{"compound": "TaCuSn", "space_group": "P63/mmc", "method": "GGA-PBEsol", "density of states within about 0.2 eV of the Fermi level [states/eV per atom]": 0.810}
{"compound": "TaSi", "space_group": "Pnma", "method": "r²SCAN", "density of states within about 0.2 eV of the Fermi level [states/eV per atom]": 0.466}
{"compound": "rhombohedral CuPbF6 (copper lead fluoride)", "space_group": "R-3", "method": "GGA-PBEsol", "density of states within about 0.2 eV of the Fermi level [states/eV per atom]": 0.320, "spin polarisation near the Fermi level [%]": -99.54, "shear modulus (Hill average) [GPa]": 13.75, "Young's modulus (Hill average) [GPa]": 32.04, "elastic constant C11 [GPa]": 29.53, "elastic constant C12 [GPa]": -4.36}
{"compound": "tetragonal CaLaSe2 (calcium lanthanum selenide)", "space_group": "P4/mmm", "method": "HSE", "density of states within about 0.2 eV of the Fermi level [states/eV per atom]": 0.258, "mean Fermi velocity [10⁵ m/s]": 9.498}
{"compound": "tetragonal Co2 Cu2 In2 Ti1 Zr1", "space_group": "P-4m2", "method": "GGA-PBEsol", "density of states within about 0.2 eV of the Fermi level [states/eV per atom]": 0.909}
{"compound": "trigonal C1 N2 Ta3 V3", "space_group": "P3m1", "method": "r²SCAN", "density of states within about 0.2 eV of the Fermi level [states/eV per atom]": 0.508}
{"compound": "trigonal Y2ZrN3 (yttrium zirconium nitride)", "space_group": "P-3m1", "system": "pressure: 16 GPa", "method": "PBEsol+SOC", "density of states within about 0.2 eV of the Fermi level [states/eV per atom]": 0.181}
{"compound": "monoclinic W-Nb-Mo compound W2NbMo5", "space_group": "C2/m", "method": "GGA-PBEsol", "density of states within about 0.2 eV of the Fermi level [states/eV per atom]": 0.525, "shear modulus (Hill average) [GPa]": 115.7, "Young's modulus (Hill average) [GPa]": 305.0, "Poisson's ratio (Hill average)": 0.318, "longitudinal speed of sound in a polycrystal [km/s]": 5.897, "transverse speed of sound in a polycrystal [km/s]": 3.045}
{"compound": "tetragonal Ba-Sr-Mg compound BaSr2Mg", "space_group": "P4/mmm", "system": "in the BaSr2Zn lattice", "method": "GGA-PBEsol", "density of states within about 0.2 eV of the Fermi level [states/eV per atom]": 1.284, "mean Fermi velocity [10⁵ m/s]": 2.590, "Drude plasma energy (mean over directions) [eV]": 2.969, "Drude plasma energy (in the basal plane) [eV]": 3.127, "Drude plasma energy (along c) [eV]": 2.626, "resistivity times mean free path, ρλ (mean over directions) [10⁻¹⁶ Ω m²]": 20.12}
{"compound": "PbRu2O6", "space_group": "P-31m", "system": "on the lattice of PbMn2O6", "method": "HSE", "density of states within about 0.2 eV of the Fermi level [states/eV per atom]": 0.160}
{"compound": "tetragonal ZrHf3N4 (zirconium hafnium nitride)", "space_group": "I4/mmm", "method": "r²SCAN", "density of states within about 0.2 eV of the Fermi level [states/eV per atom]": 0.296}
{"compound": "W2PtPd3", "space_group": "Pmm2", "method": "MGGAC", "density of states within about 0.2 eV of the Fermi level [states/eV per atom]": 0.529}
{"compound": "2H-TaS2", "system": "(0001) biaxial strain, ε∥ = +3%, ε⊥ = 0", "method": "rVV10", "density of states within about 0.2 eV of the Fermi level [states/eV per atom]": 0.935, "energy relative to the unstrained cell [meV/atom]": 26.66, "mean in-plane stress, positive in tension [GPa]": 6.753}
{"compound": "monoclinic Sc-Mo compound ScMo5", "space_group": "C2/m", "system": "ε_biax = -1.5% in the (001) plane", "method": "r²SCAN", "density of states within about 0.2 eV of the Fermi level [states/eV per atom]": 0.665, "energy relative to the unstrained cell [meV/atom]": 9.372, "mean in-plane stress, positive in tension [GPa]": -6.238}
{"compound": "tetragonal ZrInSe (zirconium indium selenide)", "space_group": "P4/nmm", "method": "r2SCAN+rVV10", "density of states within about 0.2 eV of the Fermi level [states/eV per atom]": 0.449}
{"compound": "L12 TaCo3", "space_group": "Pm-3m", "method": "LAK", "density of states within about 0.2 eV of the Fermi level [states/eV per atom]": 0.628, "mean Fermi velocity [10⁵ m/s]": 2.898}
{"compound": "hexagonal Sr3Si5 (strontium silicide)", "space_group": "P-62m", "method": "mBEEF", "density of states within about 0.2 eV of the Fermi level [states/eV per atom]": 0.294}
{"compound": "TiAg2Au", "space_group": "I4/mmm", "method": "HSE", "remark": "doubtful: it relaxed to a cell whose proportions differ from the given one's by over 8%", "density of states within about 0.2 eV of the Fermi level [states/eV per atom]": 0.400, "spin polarisation near the Fermi level [%]": 12.76, "largest spin moment on one atom [μB]": 1.422}
{"compound": "ScAlGa", "space_group": "Cmcm", "method": "r2SCAN-L", "density of states within about 0.2 eV of the Fermi level [states/eV per atom]": 0.511}
{"compound": "hexagonal Mo1 Se2 Te2 Zr1", "space_group": "P-6m2", "method": "EV93", "density of states within about 0.2 eV of the Fermi level [states/eV per atom]": 0.548}
{"compound": "rhombohedral BiIn3Te6 (bismuth indium telluride)", "space_group": "R3m", "method": "DFT-LDA", "density of states within about 0.2 eV of the Fermi level [states/eV per atom]": 0.324}
{"compound": "tetragonal Ta-Ni-Al compound TaNi5Al4", "space_group": "P4/mmm", "method": "HSEsol", "density of states within about 0.2 eV of the Fermi level [states/eV per atom]": 0.379}
{"compound": "tetragonal Mn-Ag-Zn-In compound MnAgZnIn", "space_group": "P4mm", "system": "-2.25% strain applied along the [110] axis", "method": "GGA-PBEsol", "remark": "doubtful: it relaxed to a cell whose proportions differ from the given one's by over 8%", "density of states within about 0.2 eV of the Fermi level [states/eV per atom]": 0.529, "mean Fermi velocity [10⁵ m/s]": 3.933, "spin polarisation near the Fermi level [%]": -8.14, "largest spin moment on one atom [μB]": 2.831, "energy relative to the unstrained cell [meV/atom]": 2.032, "uniaxial stress, positive in tension [GPa]": -1.750}
{"compound": "tetragonal W-Mo compound W3Mo", "space_group": "P4/nmm", "method": "SCAN+rVV10", "remark": "doubtful", "density of states within about 0.2 eV of the Fermi level [states/eV per atom]": 0.429}
{"compound": "orthorhombic S1 Sc3 Se2", "space_group": "Immm", "method": "MS0", "density of states within about 0.2 eV of the Fermi level [states/eV per atom]": 0.502}
{"compound": "tetragonal Ir-Rh-Cu compound Ir2RhCu", "space_group": "I-4m2", "method": "r2SCAN-L", "density of states within about 0.2 eV of the Fermi level [states/eV per atom]": 1.015, "mean Fermi velocity [10⁵ m/s]": 3.680}
{"compound": "rhombohedral Ge1 Sc2 Se1", "space_group": "R-3m", "system": "+1.12% shear deformation between [0001] and [1-100]", "method": "HSE", "density of states within about 0.2 eV of the Fermi level [states/eV per atom]": 0.123, "energy relative to the unstrained cell [meV/atom]": 0.517, "shear stress [GPa]": 0.710}
{"compound": "rhombohedral As2 Ga5 N2 P1", "space_group": "R3m", "system": "in the Al5N2PAs2 lattice", "method": "HSEsol", "density of states within about 0.2 eV of the Fermi level [states/eV per atom]": 0.054}
{"compound": "tetragonal Ca-Au-Ga compound CaAuGa6", "space_group": "P4/mmm", "method": "BLYP", "density of states within about 0.2 eV of the Fermi level [states/eV per atom]": 0.267}
{"compound": "tetragonal Mo2Si (molybdenum silicide)", "space_group": "I4/mmm", "method": "GGA-PBEsol", "density of states within about 0.2 eV of the Fermi level [states/eV per atom]": 0.606, "mean Fermi velocity [10⁵ m/s]": 4.293, "Drude plasma energy (mean over directions) [eV]": 4.993, "Drude plasma energy (in the basal plane) [eV]": 5.008, "Drude plasma energy (along c) [eV]": 4.963, "resistivity times mean free path, ρλ (mean over directions) [10⁻¹⁶ Ω m²]": 10.29}
{"compound": "tetragonal Au1 Ge1 P2", "space_group": "I-42d", "method": "vdW-DF3-opt2", "density of states within about 0.2 eV of the Fermi level [states/eV per atom]": 0.485}
{"compound": "rhombohedral La-Ni-Zn-Ga compound LaNiZnGa", "space_group": "R3m", "method": "HSE", "density of states within about 0.2 eV of the Fermi level [states/eV per atom]": 0.583, "mean Fermi velocity [10⁵ m/s]": 3.952}